vacuum-separated HfO2 (100) slab containing 6 cation layers and constructed from the monoclinic structure (space group P21/c), 2 substitutional (NH)_O per 27 Å² of each surface
functional: one-shot HSE06 on r²SCAN+rVV10 orbitals and geometries
remark: this method missed its lab check; sensitive to the arrangement of H; the k-mesh can miss a band edge
ionization energy (IE) from the bulk VBM to the mean vacuum level of the two faces: 6.90 eV

vacuum-separated ZrO2 (001) slab containing 6 cation planes and constructed from the non-centrosymmetric orthorhombic structure (space group Pca2_1), polar axis c, in-plane lattice relaxed, with areas as cut, with 1 × (OH⁻ added on the positive face and H⁺ added on the negative face) per 27 Å² cell
functional: HSE06 on r²SCAN+rVV10 geometries
remark: this method missed its lab check; sensitive to the arrangement of H; the k-mesh can miss a band edge
bulk-referenced IP on the positive side of the polarization: 7.45 eV
bulk-referenced ionization potential of the negatively polarized surface: 7.40 eV